- TbScS3 (No. 62): r2SCAN meta-GGA (remark: 4f moments left out) net magnetization 0.0 μB/atom
- LiNb2S4 (No. 164): r2SCAN meta-GGA net magnetization 0.0 μB/atom
- Na2HgGe (No. 63): r2SCAN meta-GGA net magnetization 0.0 μB/atom
- ReO3 (No. 141): r2SCAN meta-GGA net magnetization 0.0 μB/atom
- Sb2O3 (No. 160): r2SCAN meta-GGA net magnetization 0.0 μB/atom
- β-SrCN2: DFT (PBEsol) net magnetization 0.0 μB/atom
- OsTeS (No. 31): r2SCAN meta-GGA net magnetization 0.0 μB/atom
- IrAsTe (No. 31): r2SCAN meta-GGA net magnetization 0.0 μB/atom
- TaNb2Te2 (No. 139): r2SCAN+rVV10 net magnetization 0.0 μB/atom
- NaZnVO4 (No. 7): r2SCAN meta-GGA net magnetization 0.0 μB/atom
- KAlSi2O6 (No. 1): r2SCAN meta-GGA net magnetization 0.0 μB/atom
- Li2TaNbO6 (No. 146): r2SCAN+rVV10 net magnetization 0.0 μB/atom
- Rb2Na3Nb5O15 (R3c): r2SCAN+rVV10 net magnetization 0.0 μB/atom
- SrGaSiH (P3m1): r2SCAN+rVV10 net magnetization 0.0 μB/atom
- TbLuW2C3 (No. 8): r2SCAN meta-GGA (remark: 4f moments left out) net magnetization 0.0 μB/atom
- NbO2F (No. 123): r2SCAN meta-GGA net magnetization 0.0 μB/atom
- BaZnAsH (No. 164): HSE06+D3 net magnetization 0.0 μB/atom
- YSbSe (No. 129): r2SCAN meta-GGA net magnetization 0.0 μB/atom
- Sc3Rh3SiP2 (P-62m): DFT (PBEsol) net magnetization 0.0 μB/atom
- WSBr4 (No. 79): r2SCAN+rVV10 net magnetization 0.0 μB/atom
- NaPb2Sn2 (No. 12): r2SCAN+rVV10 net magnetization 0.0 μB/atom
- RbGeH3 (No. 160): r2SCAN+rVV10 net magnetization 0.0 μB/atom
- cubic ZrOS: rev-vdW-DF2 net magnetization 0.0 μB/atom
- PbI2 (No. 62): r2SCAN+rVV10 net magnetization 0.0 μB/atom
- MgAg2 (No. 139): r2SCAN meta-GGA net magnetization 0.0 μB/atom
- RbLuHfO4 (No. 10): r2SCAN meta-GGA net magnetization 0.0 μB/atom
- Na4BaP2 (No. 166): r2SCAN+rVV10 net magnetization 0.0 μB/atom
- TlYGe2O7 (No. 5): HSE06 hybrid DFT net magnetization 0.0 μB/atom
- LuAlCO (No. 186): r2SCAN meta-GGA net magnetization 0.0 μB/atom
- TcSb (No. 62): r2SCAN+rVV10 net magnetization 0.0 μB/atom
- Hf2Ni (I4/mcm): r2SCAN meta-GGA net magnetization 0.0 μB/atom
- AgTiI5 (No. 82): r2SCAN+rVV10 net magnetization 0.0 μB/atom